First-principles data

antifluorite Mg2Ge (Fm-3m), Cu on Mg's site by r²SCAN with HSE06 band edges -> trap level Et − Ev (0/-1) 0.02 eV, trap depth Ec − Et (0/-1) 0.49 eV
TmCoGa5 intermetallic (#123), (1 0 0) slab, outermost layer half a plane of Ga, subsurface TmCoGa2 by r2SCAN -> surface energy per unit area 1.42 J/m^2
ZnInGaO4 (R3m), Pb on Ga's site by DD-RSH-CAM (remark: further charges may be stable) -> trap level Et − Ev (+1/0) 3.69 eV, trap depth Ec − Et (+1/0) 0.78 eV, trap level Et − Ev (0/-1) 3.83 eV, trap depth Ec − Et (0/-1) 0.64 eV
strontium tin sulfide Sr2SnS4 (#40), (0 1 0) slab, outermost layer half a plane of Sr, subsurface S by r²SCAN+rVV10 -> surface energy per unit area 0.59 J/m^2